{"compound": "4H-SiC", "space_group": "P63mc", "system": "Hf on C's site, 4H polytype, hexagonal (h) C site, charge +2, Hf relaxed off the site, like an interstitial beside a vacancy, no free-carrier scattering, 1e20 defects/cm³", "method": "r2SCAN + T-matrix and Boltzmann transport", "remark": "this method missed its lab check on dopants that give free carriers", "average phonon-defect scattering rate at 2 THz due to the mass difference only [ns⁻¹]": 3.9, "average phonon-defect scattering rate at 3 THz due to the mass difference only [ns⁻¹]": 46, "average phonon-defect scattering rate at 4 THz due to the mass difference only [ns⁻¹]": 630, "average phonon-defect scattering rate at 6 THz due to the mass difference only [ns⁻¹]": 140, "average phonon-defect scattering rate at 8 THz due to the mass difference only [ns⁻¹]": 64, "average phonon-defect scattering rate at 12 THz due to the mass difference only [ns⁻¹]": 79}